Calculated properties

PET-OMat-S (machine-learned potential) gives Fe2Ni4PdPt (Pmmm) (+1% equibiaxial strain in (001)) a mean atomic volume of 12 A^3/atom.
rSCAN gives CoCuFe (P3m1) a calculated band gap of 0.0 eV.
PET-MAD-S 1.6 (machine-learned potential) predicts that Mg3ZnO4 (R-3m) has an energy relative to the P3m1 phase of -75.14 meV per atom.
MACE-MPA-0 (machine-learned potential) predicts that Zr4S2Se3Te3 (P3m1) (remark: doubtful: it includes the strain energy of another functional's geometry) has an E_form of -1.1 eV atom⁻¹.
LDA gives Co2FeNi3 (C2/m) (remark: doubtful: it includes the strain energy of another functional's geometry) an E_form of 0.0 eV atom⁻¹.
When unstrained WO3 (P21/c) is measured, the smallest direct gap is 3.5 eV (direct optical gap, photoelectrochemical). HSE06@PBE gives ReO3-type tungstia (+1.5% equibiaxial strain in (001)) a calculated E_g^dir of 3.136 eV.
rev-vdW-DF2 predicts that AlB2In3N6 (Cm) has an average distance from the In site to the atoms in its nearest-neighbour shell of 2.133 Å.
PBE gives ordered Hf0.25Zr0.75N (C2/m) an E_form of -1.8 eV atom⁻¹.
SCAN gives C4Ti3W (R-3m) (+2% equibiaxial strain in (0001)) a near-Fermi-level density of states (DOS, window half-width ≈ 0.2 eV) of 0.258 states/eV per atom.
SevenNet-0+D3(BJ) (machine-learned potential) predicts that MgO6Sr2Te (C2/m) has a mean atomic volume of 13 A^3/atom.
LDA predicts that MoNi2Sn (Fm-3m) (+1.5% biaxial strain in the (001) plane) has a near-Fermi-level density of states (DOS, window half-width ≈ 0.2 eV) of 1.340 states/eV per atom, an average Fermi velocity of 2.236 10⁵ m/s, a spin polarisation in the vicinity of the Fermi level of 13.48 % and a highest spin moment of any atom of 0.297 μB.
PBEsol predicts that hcp Y (P63/mmc) (+2.4% biaxial strain in the (0001) plane, other dimensions held) has an average nearest-neighbor distance ⟨d_NN⟩ of 3.512 Å, a shortest Y–X distance (X in the first shell) of 3.512 Å and a maximum distance from Y to its first-shell neighbors of 3.679 Å.
PET-MAD-S 1.6 (machine-learned potential) predicts that Y4GaN5 (R3m) has an E_form of -1.4 eV atom⁻¹.
PBE predicts that PdNi3Ge2Si2 (Pm) (+1.5% biaxial strain in the (010) plane, other dimensions held) has an average nearest-neighbor distance ⟨d_NN⟩ of 2.373 Å, a shortest Pd–X distance (X in the first shell) of 2.389 Å and a maximum distance from Pd to its first-shell neighbors of 2.963 Å.
LDA gives 1T-titanium(IV) telluride (P-3m1) (+3% equibiaxial strain in (0001)) a near-Fermi-level density of states (DOS, window half-width ≈ 0.2 eV) of 0.491 states/eV per atom, an average Fermi velocity of 3.967 10⁵ m/s, an energy difference ΔE with respect to the unstrained lattice of 13.96 meV per atom and a direction-averaged in-plane stress σ_ip (positive for tension) of 2.868 GPa.
r2SCAN predicts that Cl9K3Sb2 (P321) (-3% equibiaxial strain in (0001)) has an a-axis length of 7.295 Å, a cell parameter along the c axis of 9.413 Å, a crystallographic density D_x of 2.603 g/cc, an average nearest-neighbor distance ⟨d_NN⟩ of 2.719 Å, a shortest K–X distance (X in the first shell) of 3.071 Å and a maximum distance from K to its first-shell neighbors of 3.482 Å.
PBE gives CoFe3MnNi (P4mm) (remark: doubtful) a calculated band gap of 0.0 eV.
r2SCAN predicts that As2Be2Ca (P-3m1) (under uniaxial strain of +1% in the [0001] direction) has an average strain perpendicular to the loading direction of -0.170 %.
Experimentally, Fe (Im-3m) has a shear modulus of 82 GPa (α bcc), a Young's modulus of 197 GPa (bcc), a C11 of 226 GPa (α, 298 K), a C12 of 141 GPa (α, single crystal), a C44 of 118 GPa (bcc, single crystal, 298 K) and a Poisson's ratio of 0.29 (α, bcc). MACE-MPA-0 (machine-learned potential) gives alpha-elemental iron an isotropic shear modulus μ (Hill approximation) of 98.90 GPa, a VRH Young's modulus of 255.5 GPa, an elastic stiffness c11 of 292.3 GPa, an elastic stiffness c12 of 160.6 GPa, an elastic stiffness c44 of 129.8 GPa and an isotropic Poisson ratio (VRH) of 0.292.
LDA predicts that PbCdSeTe (R3m) (+1.6% uniaxial strain along [0001], other dimensions held) has an energy difference ΔE with respect to the unstrained lattice of 1.668 meV per atom and a longitudinal stress in uniaxial tension (+) or compression (−) of 1.240 GPa.
HSE06 predicts that a two-dimensional (2D) nanosheet of Au2STe2 has a calculated band gap of 0.0 eV.
PBE gives HgNaP (P63mc) an elastic stiffness c44 of 4.24 GPa and an isotropic Poisson ratio (VRH) of 0.338.
r2SCAN predicts that Pb3ZrTi2O9 (P4/mmm) has an a-axis length of 4.034 Å, a cell parameter along the c axis of 11.98 Å, a crystallographic density D_x of 8.109 g/cc and an average nearest-neighbor distance ⟨d_NN⟩ of 2.136 Å.
LDA predicts that ordered Cs0.6Na0.4Cl (P4/mmm) has a mean atomic volume of 27 A^3/atom.